ordered Mg$_{0.5}$Zn$_{0.5}$O (11$\bar{2}$0) (R3m, rhombohedral), d$_{slab}$ = 8.1 Å / GGA-PBEsol / E$_{vac}$ − E$_{VBM}$ 5.53 eV
BP (P6$_{3}$/mmc, hexagonal), atomically thin sheet, N = 4 layers / GGA-PBE / E$_{vac}$ − E$_{VBM}$ 5.47 eV
ordered Cd$_{0.5}$Hg$_{0.5}$Te (11$\bar{2}$0) (R3m, rhombohedral), d$_{slab}$ = 7.0 Å / GGA-PBE / E$_{vac}$ − E$_{VBM}$ 5.12 eV
CaF$_{2}$, thin film exposing the (111) face, ca. 9 Å thick, outermost fluorine exchanged for chlorine / GGA-PBEsol / E$_{vac}$ − E$_{VBM}$ 8.54 eV
ordered Ga$_{0.5}$Al$_{0.5}$N (11$\bar{2}$0) (R3m, rhombohedral), d$_{slab}$ = 9.5 Å / GGA-PBE / E$_{vac}$ − E$_{VBM}$ 5.66 eV
gamma-AlH$_{3}$ (0 1 0), d$_{slab}$ = 11.0 Å / r²SCAN / E$_{vac}$ − E$_{VBM}$ 6.58 eV
Be$_{2}$Na$_{2}$O$_{3}$ (0 0 1) (P2$_{1}$/c, monoclinic), d$_{slab}$ = 7.4 Å / HSE06@PBE / E$_{vac}$ − E$_{VBM}$ 5.96 eV
zinc blende MgSe (1 1 0), d$_{slab}$ = 16.8 Å / DFT-LDA / E$_{vac}$ − E$_{VBM}$ 6.40 eV
Mg$_{2}$CaSb$_{2}$ (0001) (P$\bar{3}$m1, trigonal), d$_{slab}$ = 7.5 Å / HSE06@PBE / E$_{vac}$ − E$_{VBM}$ 4.31 eV
InBPAs (11$\bar{2}$0) (P3m1, trigonal), d$_{slab}$ = 7.4 Å / GGA-PBEsol / E$_{vac}$ − E$_{VBM}$ 4.89 eV
Bi$_{2}$Te$_{2}$S (R3m, rhombohedral), atomically thin sheet, 1-layer / HSE06@PBE (remark: doubtful) / E$_{vac}$ − E$_{VBM}$ 5.62 eV
ordered GaP$_{0.5}$As$_{0.5}$ (11$\bar{2}$0) (P3m1, trigonal), d$_{slab}$ = 3.9 Å / GGA-PBE / E$_{vac}$ − E$_{VBM}$ 5.65 eV